Computed values

crystal & system & functional & remark & change in spin moment of the ferromagnetic slab upon adsorption [μB per molecule] \\
\hline
(0001) face of bare cobalt & ordered monolayer of the phosphonic acid C18H39O3P (R-PO(OH)2 → RPO3H* + ½ H2, R = octadecyl), 4.76 molecules/nm², 1 per cell & optB88-vdW on rev-vdW-DF2 geometries & not checked against measurements; uncertain by about 0.2 μB & 0.0 \\
(111) face of bare nickel & ordered monolayer of the thiol C6H6S (R-SH → RS* + ½ H2, R = phenyl), 3.85 molecules/nm², 2 per cell & r2SCAN+rVV10 on rev-vdW-DF2 geometries & not checked against measurements; uncertain by about 0.2 μB; a ring has leant over, and binds through its carbons & -0.9 \\